Computed values

Q: What does r2SCAN on r2SCAN+rVV10 geometries give for a C atom (in C6H6N; bonded to H and 2 C, and to Mo of the surface; C-C 1.43 to 1.45 Å, C-surface Mo 2.39 Å) of the adsorbed product of the step aniline → NHPh* + H* (aniline dissociates at a bond to H) on pristine Mo(110) (surface coverage 0.89 nm⁻²) (remark: the product may have lower forms)?
A: The Bader charge of C (ground state) is -0.24 e, the Bader charge of C (with the core hole, counting its charge) is -1.26 e and the adsorbate's gain of Bader electrons with the core hole (which overstates the charge transfer) is 0.83.

Q: What does r2SCAN on r2SCAN+rVV10 geometries give for a C atom (bonded to 3 H and C; one of 2 alike) of intact adsorbed Ru(EtCp)2 on pristine Rh(111) (surface coverage 1.01 nm⁻²) (remark: partly dissociated, with a bond stretched by over 18%)?
A: The Bader charge of C (ground state) is 0.01 e, the Bader charge of C (with the core hole, counting its charge) is -1.10 e, the adsorbate's gain of Bader electrons with the core hole (which overstates the charge transfer) is 0.59 and the range of the initial-state C 1s shifts over the like atoms (highest less lowest) is 0.28 eV.

Q: What does r2SCAN on r2SCAN+rVV10 geometries give for a C atom (in C2H3O2; bonded to 2 O and C) of reacted acetic acid (split into C2H3O2 (on Si) and H (on O)) on dehydrated amorphous SiO2 surface exposing strained silicon atoms and bearing 1.4 free OH groups per square nanometer (surface coverage 0.69 nm⁻²) (remark: one small patch, and a learned potential made the glass; the surface is metastable, as it has a lower form; other products may be lower)?
A: The Bader charge of C (ground state) is 1.58 e.

Task: estimate the r2SCAN on r2SCAN+rVV10 geometries result for a C atom (bonded to H, 2 C and Ru, and to Hf of the surface) of intact adsorbed Ru(EtCp)2 on bare monoclinic HfO2(-111) (coverage 0.76 per nm²).
Answer: Bader charge of C (ground state) -0.22 e, Bader charge of C (with the core hole, counting its charge) -1.26 e and adsorbate's gain of Bader electrons with the core hole (which overstates the charge transfer) 0.11

Task: estimate the r2SCAN on r2SCAN+rVV10 geometries result for a C atom (bonded to 3 F and C) of intact adsorbed CF3COOH on bare Ir(111) (coverage 0.98 per nm²).
Answer: Bader charge of C (ground state) 1.87 e, Bader charge of C (with the core hole, counting its charge) 0.90 e and adsorbate's gain of Bader electrons with the core hole (which overstates the charge transfer) 0.57

Task: estimate the r2SCAN on r2SCAN+rVV10 geometries result for a C atom (in C4F5; bonded to 2 F and C; 3.4 Å above the adsorbate-free surface's top heavy atom) of reacted hexafluorobutadiene (split into C4F5 (on Si) and F (on Si)) on (2×1)-reconstructed Si(100) surface with each dimer atom capped by one H (surface coverage 0.85 nm⁻²) (remark: other products may be lower; less sure, as electrons probably drifted into a level that the hole pulls down).
Answer: Bader charge of C (with the core hole, counting its charge) 0.26 e and adsorbate's gain of Bader electrons with the core hole (which overstates the charge transfer) 0.19

Q: What does r2SCAN on r2SCAN+rVV10 geometries give for a C atom (bonded to 3 F and C) of gaseous trifluoroacetylacetone (enol) (Htfac) (isolated molecule)?
A: The Bader charge of C (ground state) is 1.85 e and the Bader charge of C (with the core hole, counting its charge) is 0.91 e.

Q: What does r2SCAN on r2SCAN+rVV10 geometries give for a C atom (bonded to O and 2 C; one of 2 alike) of intact adsorbed acetylacetone (enol) on amorphous Al2O3 bearing 7.2 OH groups per square nanometer (surface coverage 0.90 nm⁻²) (remark: one small patch, and a learned potential made the glass; the surface is metastable, as it has a lower form)?
A: The Bader charge of C (ground state) is 0.78 e and the range of the initial-state C 1s shifts over the like atoms (highest less lowest) is 0.06 eV.

Q: What does r2SCAN on r2SCAN+rVV10 geometries give for a C atom (in C10H9Ru; bonded to H and 2 C, and to 2 Ru of the surface; one of 2 alike) of reacted RuCp2 (split into C10H9Ru (on Ru) and H (on Ru)) on pristine Ru(0001) (surface coverage 0.99 nm⁻²) (remark: other products may be lower)?
A: The Bader charge of C (ground state) is -0.22 e, the Bader charge of C (with the core hole, counting its charge) is -1.13 e and the adsorbate's gain of Bader electrons with the core hole (which overstates the charge transfer) is 0.91.

Task: estimate the r2SCAN on r2SCAN+rVV10 geometries result for a C atom (in CH3; bonded to 3 H, and to Ga of the surface) of reacted GaMe3 (split into C2H6Ga (on As) and CH3 (on Ga)) on clean GaAs(110) (surface coverage 0.74 nm⁻²) (remark: other products may be lower).
Answer: Bader charge of C (ground state) -0.35 e, Bader charge of C (with the core hole, counting its charge) -1.21 e and adsorbate's gain of Bader electrons with the core hole (which overstates the charge transfer) 0.39

Task: estimate the r2SCAN on r2SCAN+rVV10 geometries result for a C atom (in C4F6; bonded to F and 2 C; one of 2 alike) of reacted octafluorocyclobutane (split into C4F6 (on Ti) and 2 × F (on Ti)) on clean TiN(100) (surface coverage 0.86 nm⁻²) (remark: other products may be lower; a charge-transfer final state, so the main line may lie higher).
Answer: Bader charge of C (with the core hole, counting its charge) -0.35 e and adsorbate's gain of Bader electrons with the core hole (which overstates the charge transfer) 0.94

Task: estimate the r2SCAN on r2SCAN+rVV10 geometries result for a C atom (bonded to 2 H, C and Ga; one of 3 alike) of gaseous triethylgallium (GaEt3) (molecule in vacuo).
Answer: Bader charge of C (ground state) -0.34 e and Bader charge of C (with the core hole, counting its charge) -1.17 e